[rev-vdW-DF2] Sn8Cu7Au [P2/m], neutral point defect v_Cu (site 2 of 5), 32-atom cell, from the pure elements (remark: doubtful: it includes the strain energy of another functional's geometry): defect formation energy = -0.07 eV
[r2SCAN+D3(BJ)] AlGa2Sr [Pnma], (010)-oriented surface, 10.4 Å film: γ_surf = 1.13 J/m2
[PET-OMat-S (machine-learned potential)] Fe2CoNi4 [R3m]: G_VRH = 71.50 GPa, polycrystalline Young's modulus (Hill) = 187.9 GPa, elastic stiffness c11 = 299.8 GPa, elastic stiffness c12 = 129.9 GPa, elastic stiffness c13 = 80.91 GPa, elastic stiffness c33 = 333.7 GPa
[BLYP] PtCu3 [P63/mmc], (0001) surface, 4.2 Å film: calculated energy band gap = 0.00 eV [measured: bulk PtCu3 (disordered fcc (A1), Fm-3m): band gap 0 eV (metallic, no gap)]
[PET-MAD-S 1.6 (machine-learned potential)] PdHf2Ge2 [P4/mbm] (remark: without LO-TO splitting): highest phonon wavenumber at q = 0 (without LO–TO splitting) = 260 cm-1
[HSEsol] GaZn3Pd4Ba2 [P-4m2]: near-Fermi-level density of states (DOS, window half-width ≈ 0.4 eV) = 0.370 states/eV per atom
[r²SCAN] AlMo2WN4 [P3m1], neutral point defect v_N (next to 1 Mo and 3 W), 32-atom cell, from the pure elements: defect formation energy = 1.13 eV
[SG4] PdAu2Cu2Zn2, (001) film, about 12 Å thick (on the ordered crystal's own axes), with In for the outermost Au: E_vac − EF = 4.16 eV